Calculated properties

* the gas-phase dissociative electron attachment e⁻ + AcOtBu → (CH3)3COCO⁻ + CH3, parent molecule: tert-butyl acetate: CCSD(T)//ωB97X-D3(BJ) (remark: not checked against measurements) thermodynamic threshold energy at 0 K 2.55 eV
* gas-phase ion-pair formation e⁻ + InMe2(NMe2) → InMe2⁻ + NMe2⁺ (rearranged) + e⁻: PBE0-D3(BJ)//ωB97X-D3(BJ) (remark: not checked against measurements) thermodynamic threshold energy at 0 K 7.27 eV
* gas-phase ion-pair formation e⁻ + S(NHMe)(NEtMe) → S(NEtMe)⁻ + NHMe⁺ (rearranged) + e⁻: PBE0-D3(BJ)//ωB97X-D3(BJ) (remark: not checked against measurements) thermodynamic threshold energy at 0 K 7.17 eV
* gas-phase dissociative ionization e⁻ + CoCp(N2) → Co(N2) + Cp⁺ + 2 e⁻: CCSD(T)//ωB97X-D3(BJ) (remark: not checked against measurements; some of this molecule's thresholds have a large triples correction; a ground state's spin is unsure) thermodynamic threshold energy at 0 K 12.54 eV
* gas-phase dissociative electron attachment e⁻ + La(NH2)(NEtMe)2 → La(NEtMe)2 + NH2⁻: B2GP-PLYP-D3(BJ)//ωB97X-D3(BJ) (remark: not checked against measurements) thermodynamic threshold energy at 0 K 3.36 eV
* gas-phase dissociative electron attachment e⁻ + RhCp(CO)(NCMe) → RhCp(NCMe)⁻ + CO, NCMe: acetonitrile: PBE0-D3(BJ)//ωB97X-D3(BJ) (remark: not checked against measurements) thermodynamic threshold energy at 0 K 0.74 eV
* gas-phase reaction SnF(hmds) + e⁻ → SnF⁻ + hmds, hmds: bis(trimethylsilyl)amido: r2SCAN-D4//ωB97X-D3(BJ) (remark: not checked against measurements) thermodynamic threshold energy at 0 K 2.18 eV
* gas-phase dissociative electron attachment e⁻ + NbCl5(PMe3) → NbCl4(PMe3) + Cl⁻: ωB97M-V//ωB97X-D3(BJ) (remark: not checked against measurements) thermodynamic threshold energy at 0 K -0.77 eV
* gas-phase dissociative ionization e⁻ + VH(NHMe)3 → VH(NHMe)2 + NHMe⁺ (rearranged) + 2 e⁻: r2SCAN-D4//ωB97X-D3(BJ) (remark: not checked against measurements) thermodynamic threshold energy at 0 K 9.39 eV
* gas-phase dissociative electron attachment e⁻ + CrCp(CO)(NO) → Cr(CO)(NO)⁻ + Cp: ωB97M-V//ωB97X-D3(BJ) (remark: not checked against measurements; spin-contaminated; a ground state's spin is unsure) thermodynamic threshold energy at 0 K 2.69 eV
* gas-phase dissociative ionization e⁻ + BCpMe2 → BCpMe + CH3⁺ + 2 e⁻: B2GP-PLYP-D3(BJ)//ωB97X-D3(BJ) (remark: not checked against measurements) thermodynamic threshold energy at 0 K 13.86 eV
* the gas-phase dissociative electron attachment e⁻ + InCl2(NC4H8) → InCl2 + NC4H8⁻, ligand: pyrrolidino: CCSD(T)//ωB97X-D3(BJ) (remark: not checked against measurements) thermodynamic threshold energy at 0 K 1.84 eV
* the gas-phase dissociative electron attachment e⁻ + YH(NEtMe)2 → Y(NEtMe)2⁻ + H: ωB97M-V//ωB97X-D3(BJ) (remark: not checked against measurements) thermodynamic threshold energy at 0 K 2.43 eV
* gas-phase ion-pair formation e⁻ + V(vinyl)4 → V(vinyl)3⁺ (rearranged) + C2H3⁻ + e⁻: PBE0-D3(BJ)//ωB97X-D3(BJ) (remark: not checked against measurements) thermodynamic threshold energy at 0 K 8.13 eV
* GaCl2⁻ + NiPr2 channel of dissociative attachment to GaCl2(NiPr2) in the gas phase: B2GP-PLYP-D3(BJ)//ωB97X-D3(BJ) (remark: not checked against measurements) thermodynamic threshold energy at 0 K 0.24 eV
* gas-phase ion-pair formation e⁻ + TeMe(OtBu) → Te(OtBu)⁺ + CH3⁻ + e⁻: PBE0-D3(BJ)//ωB97X-D3(BJ) (remark: not checked against measurements) thermodynamic threshold energy at 0 K 10.16 eV